Calculated properties

According to r²SCAN, MgZr3O [Pm-3m] has a closest Zr–O contact distance of 2.25 Å and a closest Mg–Zr contact distance of 3.19 Å.
According to r2SCAN + spin-orbit coupling, C6H8MnO4 [#15] has a magnetic anisotropy constant K of 0.068 MJ/m³ and an E_MCA of 0.076 meV per magnetic atom.
At the r²SCAN level, CaCuBN [#129] shows a L* (CIELAB colour) of 68, an a* value of 4, a yellowness (b*) of 26 and a C* (CIELAB color) of 26.
According to r²SCAN, La2Al2Ge3 [#12] has a density of states at the Fermi level of 0.50 per eV per atom.
At the r2SCAN+rVV10 shifted to the HSE06 gap level, C6H20N2S6 [#13] shows a long-wavelength refractive index of 1.87, a high-frequency relative permittivity of 3.49, a refractive index at 589 nm of 1.95, a long-wavelength birefringence of 0.323, a Δn(589 nm) of 0.448 and an Abbe number (νd) of 9.8.
At the r²SCAN level, Ba5AgP [#11] shows a closest Ba–P contact distance of 3.22 Å and a closest Ba–Ag contact distance of 3.45 Å.
At the r2SCAN + spin-orbit coupling level, Sr4SnI4 [C2/m] shows a valence-band spin splitting Δv of 0.00 meV, a spin-splitting parameter α of the valence band of 0.00 eV Å, a conduction-electron spin splitting of 0.00 meV and a conduction-band spin-splitting constant α of 0.00 eV Å.
At the r2SCAN+rVV10 level, C14H34B18CoOS4 [#1] shows a pressure derivative of the band gap of -59.2 meV/GPa, a calculated band gap volume deformation potential of 0.72 eV, a calculated volume deformation potential of the minimum direct band gap of -0.71 eV and a bulk modulus under hydrostatic loading of 12.2 GPa.
According to r²SCAN, Mg3SnN [Pm-3m] has a V/N of 16.6 Å³/atom.
According to HSE, PbSnBr4 [#12] has a calculated band gap of 2.70 eV.
At the r²SCAN level, YCuGa6 [#123] shows an Y 4d orbital occupancy per atom of 2.0, an occupied Y 4d band center relative to the Fermi level of -2.90 eV, a Cu 3d orbital occupancy per atom of 9.7, an occupied Cu 3d band center relative to the Fermi level of -4.13 eV, a Ga 4s orbital occupancy per atom of 1.0 and an occupied Ga 4s band center relative to the Fermi level of -7.26 eV.
According to r2SCAN+rVV10, Y6Se3S2 [#166] has a C11 of 138 GPa, a C12 of 36.4 GPa, a C13 of 65.9 GPa, a C33 of 121 GPa, a C44 of 52.3 GPa and a C14 of -26.1 GPa.
According to r²SCAN, Nb5SnGe2 [#140] has a N(EF) with SOC of 0.47 per eV per atom.
According to r²SCAN, Ba2Pt3Si5 [#72] has a L* (CIELAB colour) of 74, an a* value of 3, a yellowness (b*) of 4 and a C* (CIELAB color) of 5.
According to r²SCAN, Zr2GeTe [R3m] has a reflectance (λ = 450 nm) of 44 %, a reflectance (λ = 550 nm) of 47 %, a reflectance (λ = 633 nm) of 46 % and a reflectance (λ = 650 nm) of 47 %.
At the r2SCAN+rVV10 level, BaPd2GeSe4 [I-42m] shows an average QTAIM charge of Ba of 1.44 e, an average QTAIM charge of Pd of 0.08 e, an average QTAIM charge of Ge of 0.93 e and an average QTAIM charge of Se of -0.63 e.